First-principles data

With r²SCAN, we obtain for CaMn2Si2C (space group P4/mmm) a net spin moment of 0.0 μB per atom.
Calculations on ScNi2H6 (space group P6/mmm, hexagonal) with r²SCAN yield a net spin moment of 0.0 μB per atom.
Calculations on KCN (space group Imm2) with r2SCAN+rVV10 yield a net spin moment of 0.0 μB per atom.
With r²SCAN, we obtain for V3NiB3 (space group Cmcm, orthorhombic) a net spin moment of 0.0 μB per atom.
Calculations on Li2CuMn3N3 (space group Pmmn) with r²SCAN yield a net spin moment of 0.0 μB per atom.
Calculations on ordered Hf0.25Ti0.75 (space group Pm-3m, cubic) with GGA-PBE yield a net spin moment of 0.0 μB per atom.
Calculations on Nb7O12 (space group R-3) with r²SCAN yield a net spin moment of 0.1 μB per atom.
Calculations on ZnMn2O4 (space group Imma, orthorhombic) with GGA-PBE yield a net spin moment of 0.3 μB per atom.
With r²SCAN, we obtain for AgF3 (space group C2221) a net spin moment of 0.0 μB per atom.
With r²SCAN, we obtain for Rb2MgMnH6 (space group P-3m1, trigonal) a net spin moment of 0.0 μB per atom.
With GGA-PBE, we obtain for Li2CrMoF8 (space group Cmmm, orthorhombic) a net spin moment of 0.0 μB per atom.
With r²SCAN, we obtain for UVSe3 (space group Pnma, orthorhombic) a net spin moment of 1.0 μB per atom.